DFT results

HSE06+D3(BJ) predicts that a freestanding sheet of PtPdTe3Se in P3m1 (1 layer) has a computed band gap of 0.00 eV.